compound, space group, system, method, remark, total magnetic moment per cell [Bohr magnetons], largest single-site spin moment (m_max) [Bohr magnetons]
Mg2Cd2Se3Te, Cm, "Cu substituting for Cd (next to 4 Se), 1 in 8", PBEsol, doubtful: it relaxed to a cell whose proportions differ from the given one's by over 8%, 0.308, 0.098
KH₃Cu₂P₂O₈F₂, C2/m, "neutral Va_H (2-fold site), 36-atom cell", MS-B86bl, -, 5, 0.820